Simulation summary

| Crystal | Space group | Case | Functional | Remark | Result |
|---|---|---|---|---|---|
| WBr + Br⁺ + 2e⁻ channel in the electron ionization of gas-phase WBr2 | - | - | B2GP-PLYP-D3(BJ)//ωB97X-D3(BJ) | not checked against measurements | thermochemical threshold Eth(0 K) 15.68 eV |
| ZrF4(-111) in the β phase | - | reaction ZrBr* + F* + HBr(g) → ZrBr2* + HF(g) at a top Zr atom (originally bonded to 6 F), surface unit cell of 1.80 nm² | ωB97M-V//r²SCAN+rVV10 | not checked against measurements; a state may be metastable | ligand uptake energy (negative = exothermic) 0.60 eV |
| amorphous SiO2 with 4.1×10¹⁴ OH/cm² | - | reaction O-H* + MoF6 → O-MoF5* + HF at a full inhibitor layer of butylphosphonic acid (bound by BuPO3H2 + OH* → PC4H10O3* + H2O; 3.4 per nm²), less one molecule per cell,, 1.45 nm² slab cell, gas phase at 10 Pa | transition-state theory on rev-vdW-DF2//r²SCAN+rVV10 | not checked against measurements; an unconfirmed saddle; one patch of a glass that a learned potential made; the slab has a lower form; with estimated vibrations | log k (base 10, k in s⁻¹) for the surface reaction from the adsorbed state at 400 °C 2.6 |
| the gas-phase dissociative electron attachment e⁻ + CoCl2(NH3) → CoCl(NH3) + Cl⁻ | - | - | PBE0-D3(BJ)//ωB97X-D3(BJ) | not checked against measurements | thermochemical threshold Eth(0 K) 0.18 eV |
| gaseous Si(tBu)F2 | - | name: (tert-butyl)difluorosilicon | ωB97M-V without VV10//ωB97X-D3(BJ) | - | dipole moment 2.36 D |
| rutile TiO2 supercell (8 formula units) containing 1 oxygen vacancy and 2 Sc substituting for Ti | - | most stable configuration found, (101)-oriented film coherently strained on RuO2, P1 symmetry, axes of the ideal rutile cell, monodomain, 0 K, fixed strain | DFT-PBEsol | the same calculation in r2SCAN+rVV10 missed its lab check; r2SCAN+rVV10 missed a lab check of how strain shifts anatase's soft mode; undoped rutile TiO2 comes out much too soft | induced OOP polarization at 1 MV/cm (dielectrically softer sense) 3.96 μC/cm²; electrostatic energy density stored at 1 MV/cm in the dielectrically softer direction along the film normal 1.98 J/cm³ |
| rearranged model of OH-containing a-InGaZnO4 with HF adsorbed at an areal density of 1.7 nm⁻² | - | removal of one surface atom as H2O(g), surface unit cell of 1.16 nm² | r²SCAN+rVV10 | not checked against measurements; a rebuilt layer, which a real surface needn't reach; an upper bound; one patch of a glass that a learned potential made | E_rem, lowest value among the sites found, any ligands sourced from the surface 2.13 eV |
| a random wurtzite Ga0.917Sc0.083N alloy | - | - | DFT (r2SCAN) | - | mean Bader charge per Ga atom 1.66 e; mean Bader charge per Sc atom 1.90 e; mean Bader charge per N atom -1.68 e |
| monoclinic HfO2 | P21/c | interstitial B, net spin 1 μB at charge +2 and 0 μB at charge +1, in a metastable form at charge +2 | hybrid DFT (HSE06) | one charge is never the lowest (negative U); the host also self-traps holes; such energies were too low in their lab check | vertical optical emission energy, defect to valence band, charge +1 before capture 1.57 eV; vertical absorption energy for exciting a valence band electron to the defect at charge +2 4.41 eV |
| pristine RuAl(110) | - | O atom (bonded to W, and to Al and Ru of the surface) of intact adsorbed WOCl4, areal coverage of 1.00 per square nanometer | r²SCAN on r²SCAN+rVV10 geometries | at best metastable, as a reacted form is lower | ground-state QTAIM charge of O -1.13 e; Bader charge of O with the core hole (hole charge included) -0.77 e; Bader electrons gained by the adsorbate upon core-hole creation (overestimates the charge transfer) 0.81 |
| gas-phase dissociative ionization e⁻ + AlH2(NEtMe) → AlH2 + NEtMe⁺ (rearranged) + 2 e⁻ | - | - | PBE0-D3(BJ)//ωB97X-D3(BJ) | not checked against measurements | thermochemical threshold Eth(0 K) 9.08 eV |
| gaseous Mo(MeCp)(CO)(NO) | - | - | ωB97M-V//ωB97X-D3(BJ) | - | E(triplet) − E(singlet) 20.3 kJ mol⁻¹ |
| wurtzite gallium(III) nitride | - | Cd dopant on a Ga site paired with a N vacancy, total spin moment of 0 μB in the +2 charge state and 1 μB in the +1 charge state | DFT (r2SCAN) | one charge is never the lowest (negative U); this method missed its lab check | (2+/+) thermodynamic transition level above the valence band edge 0.06 eV; (2+/+) thermodynamic transition level below the conduction band edge 2.30 eV |
| a-Si3N4 with 4.3 NH2/nm² and 4.3 NH/nm² | - | O atom (in CO2; bonded to C; accepting 2 H bonds from N) of reacted CO2 (turned into CH2NO2 (with NH2 from the slab, on Si)), areal coverage of 0.86 per square nanometer | HSE06 ΔSCF on r²SCAN+rVV10 geometries | its lab check passed, but had no case like this; one small patch, and a learned potential made the glass; the surface is metastable, as it has a lower form; other products may be lower | O 1s XPS binding energy referred to the vacuum level of the surface before adsorption and calibrated to a single measured peak 536.21 eV |
| CHC(C)C* fragmentation step giving CCC* + CH* on an Ru(10-15) slab | - | - | RPBE//rev-vdW-DF2 | - | ETS − EIS, with the adsorbed reactant as initial state 0.62 eV |
| tungstenite (tungsten disulphide) | P63/mmc | S vacancy paired with a S vacancy, 2H polytype, at the measured lattice, charge 0, atom: W with 4 S at 2.39 Å and 2 W at 2.83 Å, 2.3 Å from the defect | r²SCAN ΔSCF | such values missed their lab check, which had only other elements | W 4f XPS chemical shift relative to the defect-free host -0.13 eV; initial-state contribution to the W 4f core-level shift relative to the perfect crystal -0.04 eV; final-state term of the W 4f CLS (referenced to the defect-free bulk) -0.09 eV |